DFT results

## NaInSiF6 (P312)
r2SCAN with spin–orbit coupling results
spin splitting ΔE_VB: 2 meV
conduction band spin-splitting energy: 0.00 meV

## Ba2SrB6O12 (R-3c)
r2SCAN with spin–orbit coupling results
spin splitting ΔE_VB: 0.00 meV
α (VB spin splitting): 0.00 eV Å
conduction band spin-splitting energy: 0.00 meV
coefficient α of the linear-in-k spin splitting in the conduction band: 0.00 eV Å

## ZrTi2O6 (zirconium titanium oxide) (P1)
r2SCAN with spin–orbit coupling results
spin splitting ΔE_VB: 0.00 meV
conduction band spin-splitting energy: 3 meV

## C14H7ClN4O5 (P-1)
r2SCAN with spin–orbit coupling results
spin splitting ΔE_VB: 0.00 meV
α (VB spin splitting): 0.00 eV Å
conduction band spin-splitting energy: 0.00 meV
coefficient α of the linear-in-k spin splitting in the conduction band: 0.00 eV Å

## Pb4GeS5 (I4)
r2SCAN with spin–orbit coupling results
spin splitting ΔE_VB: 82 meV
α (VB spin splitting): 1.7 eV Å
conduction band spin-splitting energy: 160 meV
coefficient α of the linear-in-k spin splitting in the conduction band: 2.4 eV Å

## Cs2RbI3 (cesium rubidium iodide) (P-3m1)
r2SCAN with spin–orbit coupling results
spin splitting ΔE_VB: 0.00 meV
α (VB spin splitting): 0.00 eV Å
conduction band spin-splitting energy: 0.00 meV
coefficient α of the linear-in-k spin splitting in the conduction band: 0.00 eV Å

## Cs3NaAg2P2 (cesium sodium silver phosphide) (Pm)
r2SCAN with spin–orbit coupling results
spin splitting ΔE_VB: 18 meV
conduction band spin-splitting energy: 0.00 meV
coefficient α of the linear-in-k spin splitting in the conduction band: 0.10 eV Å

## Ca7SnN6 (calcium tin nitride) (Ibam)
r2SCAN with spin–orbit coupling results
spin splitting ΔE_VB: 0.00 meV
α (VB spin splitting): 0.00 eV Å
conduction band spin-splitting energy: 0.00 meV
coefficient α of the linear-in-k spin splitting in the conduction band: 0.00 eV Å